[rev-vdW-DF2//r2SCAN+rVV10] clean Ru(0001), inhibitor layer of HCOOH (bound by HCOOH → CHO2* + ½ H2), supercell area of 1.57 nm² (remark: r2SCAN+rVV10 missed its lab check on layers' densities and losses): reaction energy per added molecule (from 0 to 0.6 per nm²) = -1.30 eV, reaction energy per added molecule (from 0.6 to 1.3 per nm²) = -1.37 eV, reaction energy per added molecule (from 1.3 to 2.5 per nm²) = -1.43 eV, reaction energy per added molecule (from 2.5 to 3.2 per nm²) = -1.38 eV, reaction energy per added molecule (from 3.2 to 4.4 per nm²) = -1.39 eV, reaction energy per added molecule (from 4.4 to 5.1 per nm²) = -1.47 eV
[rev-vdW-DF2//r2SCAN+rVV10] a-HfO₂ with a surface OH coverage of 6.7 per nm², inhibitor layer of bis(dimethylamino)dimethylsilane (bound by SiMe2(NMe2)2 + H* → SiC4H12N* + C2H7N), supercell area of 1.19 nm² (remark: r2SCAN+rVV10 missed its lab check on layers' densities and losses; one patch of a glass that a learned potential made; sensitive to the site; the full layer is bonded otherwise than a lone molecule): reaction energy per added molecule (from 0.8 to 1.7 per nm²) = -1.14 eV, reaction energy per added molecule (from 1.7 to 2.5 per nm²) = -0.39 eV
[rev-vdW-DF2//r2SCAN+rVV10] F-terminated amorphous SiO₂ (4.1 F nm⁻²), inhibitor layer of aniline (bound by aniline + F* → C6H6N* + HF), supercell area of 1.45 nm² (remark: r2SCAN+rVV10 missed its lab check on layers' densities and losses; one patch of a glass that a learned potential made; the full layer is unfavourable at 200 °C and 100 Pa; the slab has a lower form; this layer may not form): reaction energy per added molecule (from 2.8 to 3.4 per nm²) = 0.46 eV, reaction energy per added molecule (from 3.4 to 4.1 per nm²) = 1.10 eV
[optB88-vdW//r2SCAN+rVV10] clean Cu(111), inhibitor layer of iodoethane (bound by EtI → C2H5* + I*), supercell area of 1.48 nm² (remark: r2SCAN+rVV10 missed its lab check on layers' densities and losses): reaction energy per added molecule (from 0 to 0.7 per nm²) = -1.25 eV, reaction energy per added molecule (from 0.7 to 1.3 per nm²) = -1.33 eV, reaction energy per added molecule (from 1.3 to 2 per nm²) = -1.46 eV, reaction energy per added molecule (from 2 to 2.7 per nm²) = -1.47 eV, reaction energy per added molecule (from 2.7 to 3.4 per nm²) = -0.24 eV
[rev-vdW-DF2//r2SCAN+rVV10] clean Mo(110), inhibitor layer of FC6H4NH2 (bound by FC6H4NH2 → C6H5NF* + ½ H2), supercell area of 1.54 nm² (remark: r2SCAN+rVV10 missed its lab check on layers' densities and losses): reaction energy per added molecule (from 0 to 0.7 per nm²) = -2.87 eV, reaction energy per added molecule (from 0.7 to 1.3 per nm²) = -2.69 eV, reaction energy per added molecule (from 1.3 to 2 per nm²) = -2.69 eV